Computed values

Q: What does r²SCAN give for Mg2Rh2Al [No. 71]?
A: The density is 5.66 g/cm³, the energy above competing phases is 155 meV/atom, the cohesive energy is 4.17 eV/atom and the states at Fermi level is 0.28 per eV per atom.